We ran HSE06 on the (Mg_B + C_N) complex in c-BN (spin-1/2 defect with charge -1 in a roughly C_3v configuration) and found that its sum of B atomic spin populations is 0.03 electrons, its sum of C atomic spin populations is 0.64 electrons, its sum of Mg atomic spin populations is 0.09 electrons and its sum of N atomic spin populations is 0.24 electrons.
We ran r2SCAN on HSE06 geometries on the (Cu_i + Sc_Hf) complex in monoclinic HfO2 (P21/c) (charge -1, spin 1/2, about C1 symmetry, nucleus: Cu with 3 O at 1.94 to 2.27 Å, 1 Sc at 2.58 Å and 3 Hf at 2.58 to 2.75 Å, part of the defect and with the most spin) (remark: not checked against measurements; this charge is never the stable one) and found that its nuclear quadrupole coupling constant e²qQ/h of ⁶³Cu is -43.2 MHz.
We ran r2SCAN molecular dynamics on one impact of a neutral 50 eV Ar atom on amorphous SiO2 with 1.4 free OH per nm² (incident along the normal, aimed at a point 0.1 Å from the highest Si atom, on a line that passes 1.28 Å from O at the top and 1.96 Å from H 0.1 Å above the top, slab at 0 K) (remark: not checked against measurements; the slab is thin for this impact; one trajectory, not a mean; a learned potential made the glass) and found that its number of the slab's original bonds that stay broken between surviving atoms after relaxing is 4 and its number of bonds formed in the slab between the remaining atoms after relaxation is 4.
We ran PBEsol on In solute at the Σ11 (113)/[1-10] symmetrical tilt grain boundary of bcc Mo (area per solute atom of 0.99 nm²) (remark: only its sign in r2SCAN was checked against measurements) and found that its solute-induced change in the work of separation per solute atom in the Rice-Wang model, solute staying where cleavage leaves it (negative = embrittling) is -0.89 eV.
When La-doped tetragonal (P42/nmc) HfO2 with La on 6.25% of cation sites and compensating vacancies on 1.56% of O sites (coherent with the (001) plane of the polar phase at -1% biaxial strain, in its own most stable orientation, one SQS supercell (Hf30La2O63)) is calculated with HSE06 on r2SCAN+rVV10 geometries (remark: the same calculation in r2SCAN+rVV10 missed its lab check; the tetragonal cell is distorted, and is tetragonal only on average), the energy referenced to the polar Pca21 film is 24.5 meV per formula unit.
When Hg on Al's site in alpha-Al2O3 (R-3c) (net spin 1 μB at charge -2 and 0 μB at charge -3) is calculated with HISS (remark: such values missed their lab check), the relaxation energy in charge state -2, from the equilibrium geometry of charge state -3 is 1.51 eV, the Huang–Rhys factor in charge state -2, starting from the geometry of charge state -3 is 30, the 1D effective phonon energy ħΩ, charge -2, -2/-3 CCD is 42 meV, the relaxation energy in charge state -3, from the equilibrium geometry of charge state -2 is 1.43 eV, the Huang–Rhys factor in charge state -3, starting from the geometry of charge state -2 is 29 and the 1D effective phonon energy ħΩ, charge -3, -2/-3 CCD is 40 meV.
We ran PBEsol at r2SCAN's lattice on the (O_i + Sc_Si) complex in 4H-SiC (4H polytype, charge 0, Cs symmetry, local vibrational mode: the highest of 2, mainly a stretch of C-O) and found that its wave number within the harmonic approximation is 1212 cm^-1.
When Hf0.5Zr0.5O2 (polar orthorhombic, Pca2_1) co-doped with Al on 3.12% and Sc on 3.12% of cation sites, with charge-compensating vacancies on 1.56% of the O sublattice (fully relaxed at zero stress, one Hf15Zr15AlScO63 special quasirandom structure, uniform switching path that exchanges the polar and spacer layers) is calculated with r2SCAN+rVV10, the average relative displacement of anions and cations on polarization reversal is 0.512 Å and the path-averaged dynamical charge of the anion is -1.95 e.
When a substrate-free layer, 1.08 nm thick, parallel to the (100) plane of Al2Pt (Fm-3m) (7 atomic planes thick, aluminum outermost on each side) is calculated with RPBE on rescaled r2SCAN geometries, the g(E_F), electronic density of states per atom at the Fermi level is 0.522 states/(eV atom).
We ran ωB97X-D3(BJ) on the gas-phase oxidative addition Ru(CH2CHCHCH2)(CO)2 + CH4 → RuH(CH2CHCHCH2)(CH3)(CO)2 and found that its TS entropy at 298 K and 1 bar relative to separated reactants (singlet pathway, step 1 of 2) is -94.7 J/(mol K) and its zero-point vibrational energy (ZPVE) of the transition state relative to the separated reactants for singlet step 1 of 2 is -1.9 kJ/mol.
We ran RPBE on r2SCAN geometries on Ge_Ni substitutional defect in amorphous Ni50Ta50 (averaged over sites) (remark: the same calculation in r2SCAN missed its lab check; a learned potential made the glass; only 2 sites gave a value; sites were chosen for an easy hop of the host's atom) and found that its ΔE_a vs Ni self-diffusion, vacancy hop (barrier difference − binding) is -0.34 eV.
When C substituting for O, with extra H, close to the interface of amorphous Al2O3 with bixbyite-type In2O3(001) (located in bixbyite-type In2O3 at a distance of 2.5 Å from interface 1) is calculated with HSE06 (remark: one site in one model), the net spin polarization N↑ − N↓ in charge state 0 is 1 Bohr magnetons and the maximum Hirshfeld spin moment on a single atom (C), charge state 0 is 0.56 Bohr magnetons.
We ran PBEsol on rescaled r2SCAN geometries on an isolated [2-1-10] wire in vacuum, 0.74 nm in diameter, of Re (P63/mmc) (8-atom repeat unit, axial transport at 300 K) (remark: not checked against measurements; partly reconstructed from the ideal cut) and found that its ballistic conductance is 7.78 G₀, its ballistic conductance per unit area is 1.42 ×10¹⁵ S/m², its bulk-normalized ballistic conductance per area is 1.23 and its conductivity normalised by its bulk value at the same constant τ is 1.12.
We ran r2SCAN+rVV10 on the etch step (*Si)(*SiH)2Si• + ClF3(g) → (*Si)(*SiH)2SiF + ClF2(g) (the dangling bond taking F from ClF3) on Si(110), with one H on each top Si atom (1.25 nm² cell) (remark: its k-points omit Γ, so the gap may be too wide) and found that its E_HOMO − E_vac of the slab before reaction is -5.07 eV and its pre-reaction lowest unoccupied energy level of the slab with respect to vacuum is -3.87 eV.
We ran ωB97X-D3(BJ) on the addition channel of the gas-phase CrO2Cl2 + CH3OH reaction leading to Cr(OHCH2O)(OH)Cl2 and found that its entropy change of the reaction at 298 K and 1 bar is -153.8 J/(mol K) and its reaction zero-point energy change ΔE_ZPE is 9.0 kJ/mol.
When a Ga atom (bonded to 5 O; 3.52 Å from the defect) at an O vacancy (charge 0; the missing O was bonded to 1 In and 2 Ga; nearest metals Ga at 1.5 Å, In at 1.6 Å, Ga at 2.6 Å, Ga at 3.3 Å and In at 3.4 Å) in amorphous oxide of In and Ga in the atomic ratio 1:1 is calculated with r2SCAN (remark: such values missed their lab check; a learned potential made the glass), the ⁷¹Ga quadrupole coupling C_Q (eQV_zz/h) is 21.2 MHz and the asymmetry parameter of the nuclear quadrupole interaction is 0.71.
We ran r2SCAN on an O atom (bonded to 3 Ga; 3.62 Å from the defect) at an O vacancy (charge 0; the missing O was bonded to 1 Ga and 2 Zn; nearest metals Ga at 1.5 Å, Zn at 1.6 Å, Zn at 2.5 Å, Ga at 3.2 Å and Ga at 3.5 Å) in amorphous oxide of Ga and Zn in the atomic ratio 5:1 (remark: not checked against measurements; a learned potential made the glass; with the core hole its sign may differ) and found that its initial-state O 1s core-level binding energy shift relative to the O average in the defect-free film is -0.15 eV and its initial-state oxygen 1s core-electron binding energy minus that of the same atom without the defect is -0.02 eV.
We ran PBE0-D3(BJ)/SMD//B3LYP-D4 on Ti(OH)3–OTi(OH)3 + H2O (aqueous Ti–O cleavage, TiO2 cluster model) (microsolvated with 1 extra H2O, in neat H2O, hydrolysis mechanism) (remark: this method missed its lab check; the metal has fewer neighbors than in many solids, so may react far more easily than its film; the metal may hold too few waters; ωB97M-V's barriers on metals are below measured ones; forms with a further bridge, which can be much lower, were left out) and found that its effective activation Gibbs energy at 25 °C (maximum rise above the lowest preceding minimum, reactants included) is 49.1 kJ/mol and its log10(k_Eyring/s⁻¹) per bond at 25 °C in pure water is 4.2.
We ran RPBE on vacancy-assisted diffusion of substitutional In on Ni sites in Ni (path: the lowest for long-range travel) and found that its migration barrier is 1.18 eV.
When the (H_i + Cl_O) complex in baddeleyite (ZrO2) (charge +1, spin 1/2, on the O site with 3 Zr at a mean 2.09 Å, about C1 symmetry, nucleus: Cl with 3 Zr at 2.44 to 2.64 Å and 4 O at 2.65 to 2.81 Å, part of the defect, 2.44 Å from the atom with the most spin) is calculated with HSE06 (remark: this charge is never the stable one; the isotropic part lacks core polarization; in a test radical the isotropic part was over 25% off the all-electron value), the ³⁵Cl isotropic HFCC is -3.11 MHz and the b(³⁵Cl) (with A∥ = a + 2b) is 0.91 MHz.
We ran r2SCAN on Hf0.5Zr0.5O2 (Pca2₁) doped with Sn at 6.25% of the cation sublattice ((111) film, 0% biaxial strain, Hf15Zr15Sn2O64 SQS cell, homogeneous polarization switching via Pbcm with O crossing the cation planes) (remark: the same calculation in r2SCAN+rVV10 missed its lab check; real films switch at far lower fields) and found that its forward-switching intrinsic E_c, from the steepest gradient of the energy–polarization path is 15.8 MV/cm and its intrinsic switching field from the maximum slope of the energy path, backward is 16.3 MV/cm.
We ran r2SCAN+rVV10 on the etch step *InF + *O + HF(g) + HF(g) → *InF-F + *O-H + HF(g) (HF splitting its H-F bond over InF and O, with a second HF as the proton's relay) on fluorinated bixbyite In2O3(111) slab with a bridging F surface density of 3.4 nm⁻² (at a site with one In that starts bonded to O at 2.15, O at 2.16, O at 2.20, O at 2.25, O at 2.27 and F at 2.28 Å, 1.78 nm² cell) and found that its vibrational zero-point energy of the separated products relative to that of the separated reactants is 0.11 eV.
We ran r2SCAN ΔSCF on r2SCAN+rVV10 geometries on an O atom (bonded to H and C, and to Al of the surface; donating an H bond to F) of intact adsorbed EtOH on (0001) surface of AlN with three fluorine atoms for every four outermost aluminum atoms (adsorbate coverage of 1.00 per nm²) (remark: its lab check passed, but had no case like this; the slab has an unscreened polarization field; the slab's own field lowers the top's lines by roughly 0.55 eV against the substrate's; a bond of the surface opens) and found that its binding energy E_b of the oxygen 1s level with respect to the vacuum level of the surface without adsorbates (calibrated to one measured line) is 539.83 eV.
We ran HSE06 on Cd on Ga's site next to Zn on Ga's site in wurtzite GaN (P63mc) (charge -1, spin 1/2, about C1 symmetry, nucleus: Ga with 4 N at 1.91 to 1.95 Å, 1.91 Å from the atom with the most spin) (remark: the isotropic part lacks core polarization) and found that its ⁶⁹Ga isotropic hyperfine coupling is -87.8 MHz and its b(⁶⁹Ga) (axial hf term, A∥ = a + 2b) is -1.41 MHz.
We ran ωB97X-D3(BJ) on the gas-phase protonolysis of the Rh–Cp bond in CpRh(C2H4)2 by CH3SH, giving Rh(C2H4)2(CH3S) + CpH and found that its reacting Rh-C bond length in reactant 1 is 2.20 Å, its Mayer bond order in reactant 1 of the Rh–C bond involved in the reaction is 1.83, its Hirshfeld stockholder charge of the first reactant's rhodium atom is 0.37 e, its reacting H-S bond distance in reactant 2 is 1.34 Å and its Mayer bond order of the second reactant's reacting hydrogen–sulfur bond is 0.98.
When the band of the N-H stretch of weakly hydrogen-bonded NH bonded to Hf and Si (one mode per cell) at the reacting site after the step N-Hf(NH2)(NMe2)2* + NH3 → N-Hf(NH2)2(NMe2)* + HNMe2 (earlier: Hf(NMe2)4 binds at N-H and loses NMe2 as HNMe2, then NH3 replaces the grafted group's NMe2 with NH2, releasing HNMe2) on β-Si3N4(0001) with 6.0 NH2 and 6.0 NH per nm² (1.5 nm² cell) is calculated with rev-vdW-DF2 (remark: the product may have lower forms), the average interatomic distance in the bonds that stretch is 1.022 Å.
When the reaction HCOO* → CO2* + H* on Pt(111) is calculated with harmonic transition-state theory on optB88-vdW//rev-vdW-DF2 (remark: the same calculation in rev-vdW-DF2 missed its lab check on barriers), the base-10 logarithm of the forward reaction rate constant in s⁻¹ at 200 °C is 2.8, the base-10 logarithm of the forward reaction rate constant in s⁻¹ at 300 °C is 4.6, the base-10 logarithm of the forward reaction rate constant in s⁻¹ at 400 °C is 5.9 and the lg(k_rev/s⁻¹) at 300 °C, site-normalised, unit coverages is -2.1.
When interstitial oxygen near the interface of amorphous Al2O3 on (-201) β-Ga2O3 (charge-dependent bonding (+2: 2 Al + 1 O, -2: 3 Al), 3.1 Å within a-Al2O3 from interface 1) is calculated with TASK (remark: one site in one model; shallow levels aren't counted; its depth differs with its charge), the most stable charge state q with Fermi level at the valence-band maximum of β-Ga2O3 is 2 e and the favored defect charge state with the Fermi level at E_C of β-Ga2O3 is -2 e.
We ran r2SCAN+rVV10//rev-vdW-DF2 on the reaction Ni(acac)2(g) + 1/3 Si3H8(g) → NiSi(s) + 2 Hacac(g) + 1/3 H2(g) (Hacac: acetylacetone (enol), acac: acetylacetonate) (remark: this method missed its lab check, putting depositions too far uphill) and found that its ΔE_el for the reaction is -1.58 eV, its Gibbs free energy change at 200 °C for gaseous reactants and products each at 1 bar is -2.22 eV, its Gibbs free energy change at 300 °C for gaseous reactants and products each at 1 bar is -2.36 eV and its Gibbs free energy change at 400 °C for gaseous reactants and products each at 1 bar is -2.50 eV.
We ran r2SCAN on the near-interface indium dangling bond (backed by two arsenic atoms and one oxygen atom) in a stack of HfO2 on indium-terminated InAs(001) (d = 0.2 Å into InAs, measured from interface 1 (HfO2 on the upper, cation-terminated (001) face of InAs)) (remark: one site in one model; the same calculation in HSE06 failed its lab check on Si and SiC) and found that its disproportionation energy U_eff for 2 D^q → D^(q+1) + D^(q−1), q = 0 is 0.04 eV.
We ran LAK on r2SCAN geometries on antimony-doped α-Ga2O3 (R-3c), 3.12% Ga-site substitution, 1.3×10²¹ cm⁻³ (non-SOC calculation, ordered array of neutral impurities, host at its undoped r2SCAN lattice constants) (remark: not checked against measurements) and found that its calculated average energy of the Sb s in-gap band measured from the valence-band maximum is 2.78 eV, its calculated Sb s in-gap band minimum above the valence-band edge is 2.54 eV, its calculated upper band edge of the Sb s-derived gap state, measured from the VBM is 2.83 eV, its occupation of the in-gap Sb s state is 100 % and its share on Sb of the Sb s level in the gap is 36 %.
We ran LAK on r2SCAN geometries on a Zn atom (bonded to 4 O; 3.98 Å from the defect) at an O vacancy (charge 0; the missing O was bonded to 1 Ga and 3 Zn; nearest metals Ga at 1.4 Å, Zn at 1.7 Å, Zn at 1.8 Å, Zn at 2.5 Å and Zn at 3.5 Å) in a-In–Ga–Zn–O with cation ratio In:Ga:Zn = 1:3:6 (remark: such values missed their lab check; a learned potential made the glass) and found that its C_Q (e²qQ/h) of ⁶⁷Zn is 13.8 MHz.